Simulation summary

Task: estimate the vdW-DF result for a sheet of MoSSe (space group Cm) (1 layer).
Answer: E_vac − E_CBM 4.20 eV

Task: estimate the SCAN result for CsMgBr₃ (space group P6₃/mmc).
Answer: mean atomic volume 32.7 Å3/atom

Task: estimate the LDA result for W₂MoReS₈ (space group Pmm2).
Answer: density of states N(E) averaged over approximately E_F ± 0.4 eV 0.229 states/eV per atom

Task: estimate the LDA result for an isolated sheet of 3R-MoS₂ (5-layer stack).
Answer: harmonic mean of the directional hole effective masses 0.648 m0

Task: estimate the HSE06@PBE result for ordered Ga₀.₅Al₀.₅N (space group R3m).
Answer: theoretical E_g (direct) 4.028 eV

Task: estimate the LDA result for ordered Cd₀.₂₅Hg₀.₂₅Zn₀.₅S (space group R3m) (remark: doubtful: it includes the strain energy of another functional's geometry).
Answer: heat of formation -0.67 eV/atom

Q: What does GGA-PBE give for a (010)-oriented surface of TiMo (space group Cmmm) (film thickness 16.4 Å)?
A: The theoretical VBM–CBM gap is 0.00 eV.

Task: estimate the LDA result for a (110)-oriented surface of zinc-blende InN (film thickness 7.1 Å) (remark: doubtful: it includes the strain energy of another functional's geometry).
Answer: surface energy 1.53 J/m2

Task: estimate the PBE+D3 result for an isolated sheet of ordered In₀.₅Ga₀.₅Se (space group Cm) (2-layer stack) (remark: doubtful).
Answer: E_vac − E_CBM 4.32 eV

Task: estimate the r²SCAN+rVV10 result for ordered Sn₀.₅Ge₀.₅S (space group Cm).
Answer: theoretical E_g (direct) 0.288 eV

Task: estimate the GGA-PBEsol result for the (10-10) surface of 2H-SiC (space group P63mc) (13.3 Å film, hydrogen-capped).
Answer: nucleus-to-nucleus film thickness excluding hydrogen atoms 11.53 Å and smallest separation between two non-hydrogen atoms 1.876 Å

Q: What does MACE-MPA-0 (machine-learned potential) give for Co5Pt4Pd (space group P4/mmm)?
A: The G_H is 106.5 GPa, the E_Hill is 275.7 GPa, the elastic modulus C11 is 410.5 GPa, the elastic modulus C12 is 100.7 GPa, the elastic modulus C13 is 173.9 GPa and the elastic modulus C33 is 291.7 GPa.

Task: estimate the LDA result for a neutral N vacancy (next to 3 Hf and 2 Mo) in HfMoN2 (space group P-6m2) (32-atom cell).
Answer: density of states N(E) averaged over approximately E_F ± 0.4 eV 0.432 states/eV per atom

Q: What does revPBE give for neutral interstitial copper in ordered Hf₀.₅Zr₀.₅O₂ (space group Pc) (supercell size: 24 atoms, reference: pure elements) (remark: doubtful: it includes the strain energy of another functional's geometry)?
A: The E_form is 5.20 eV.

Task: estimate the optB88-vdW result for antimony replacing selenium (next to 3 Mo) in ordered W₀.₅Mo₀.₅SeTe (space group P3m1) (1 of 8 replaced) (remark: doubtful: it includes the strain energy of another functional's geometry).
Answer: energy of substitution 1.86 eV

Task: estimate the GGA-PBE result for Nb3O8 (space group Cmmm) (remark: doubtful).
Answer: density of states N(E) averaged over approximately E_F ± 0.4 eV 0.409 states/eV per atom

Q: What does GGA-PBE give for ScGa₂ (space group Fd3̄m)?
A: The theoretical VBM–CBM gap is 0.00 eV.

Q: What does PET-MAD-S 1.6+D3(BJ) (machine-learned potential) give for I substituting for S in GeSSe (space group P3m1) (1 in 9)?
A: The energy of substitution is 0.01 eV.

Task: estimate the GGA-PBE result for nickel replacing zinc (site 2 of 2) in ordered Mg₀.₁₂₅Cd₀.₃₇₅Zn₀.₅O (space group P3m1) (doped with 25% nickel).
Answer: net spin magnetisation per cell 2.075 μ_B and largest local magnetic moment (spin contribution) 1.596 μ_B

Task: estimate the r²SCAN result for a (101̄0)-oriented surface of Mg₂Y Laves phase (film thickness 5.2 Å).
Answer: work function Φ 3.45 eV

Q: What does GGA-PBE give for CaGe₂Sn₃O₆ (space group Cm) (remark: doubtful: the cell and its end members may not have kept one structure)?
A: The energy of mixing ΔE_mix (reference states: CaSnO₂ and GeSnO₂, both in space group P4mm) is -17.25 meV per atom.

Task: estimate the r²SCAN result for a neutral vacancy on the silicon sublattice in orthorhombic PtSi (space group Pnma) (cell size N_atoms = 32).
Answer: density of states N(E) averaged over approximately E_F ± 0.4 eV 0.220 states/eV per atom

Q: What does r²SCAN give for the (010) surface of Sc2TiSiO7 (space group Cm) (4.3 Å film)?
A: The E_vac − E_CBM is 1.82 eV.

Q: What does HSE06@PBE give for hydrogen replacing oxygen in quartz (SiO₂) (space group P3₂21) (1 of 18 replaced)?
A: The theoretical maximum bandgap in the neighbourhood of the Fermi energy is 3.499 eV, the theoretical HOMO-LUMO energy gap ΔE_HL is 2.841 eV, the net spin magnetisation per cell is 1 μ_B and the largest local magnetic moment (spin contribution) is 0.285 μ_B.
Experiment gives undoped SiO2 (quartz, P3121) a band gap of 9.0 eV (approximate).

Q: What does SCAN give for a neutral vacancy on the sodium sublattice (site 2 of 4) in ordered Na₂Si₀.₅Ge₀.₅O₃ (space group Cm) (cell size N_atoms = 24)?
A: The theoretical maximum bandgap in the neighbourhood of the Fermi energy is 4.140 eV and the theoretical HOMO-LUMO energy gap ΔE_HL is 0.000 eV.

Task: estimate the SevenNet-0 (machine-learned potential) result for a (110)-oriented surface of Ni₂Cu₃Al₅ (space group P4/mmm) (film thickness 6.2 Å).
Answer: surface energy 1.04 J/m2

Q: What does LDA give for Lu2Si4TaNbO16 (space group P-4m2) (remark: doubtful: it includes the strain energy of another functional's geometry)?
A: The heat of formation is -3.38 eV/atom.

Q: What does GGA-PBE give for the neutral bismuth self-interstitial in half-Heusler YPtBi (supercell size: 24 atoms, reference: pure elements) (remark: doubtful: it includes the strain energy of another functional's geometry)?
A: The E_form is 3.96 eV.

Q: What does GGA-PBEsol give for Ag₂CuSn (space group P2₁/m)?
A: The mean atomic volume is 16.8 Å3/atom.

Task: estimate the GGA-PBEsol result for a thin (0001)-oriented layer of Y₂O₃ (approx. thickness 10 Å, Ga instead of the outermost Y).
Answer: average nearest-neighbour interatomic distance 2.066 Å, geometric thickness (center to center of the outermost atoms) 7.346 Å and nearest-neighbour separation between a substitutional atom and the host film 1.793 Å

Task: estimate the LDA result for a (112̄0)-oriented surface of RbLiO (space group P6₃/mmc) (film thickness 3.4 Å).
Answer: surface energy 0.35 J/m2

Q: What does r²SCAN+rVV10 give for a (010)-oriented surface of ordered Hf₀.₄Zr₀.₂Ti₀.₄N (space group Imm2) (film thickness 8.8 Å) (remark: doubtful: it includes the strain energy of another functional's geometry)?
A: The surface energy is 1.85 J/m2.